DFT results

We ran PBEsol on r2SCAN geometries on dissolved Zr in Mo2C [Pbcn] (rich limits set by the pure elements or spontaneous vacancies, ignoring other compounds) (remark: the same calculation in r2SCAN missed its lab check) and found that its equilibrium activation energy of diffusion by Mo vacancies, from its most stable site (Mo-rich) is 5.60 eV and its equilibrium activation energy of diffusion by Mo vacancies, from its most stable site (C-rich) is 5.30 eV.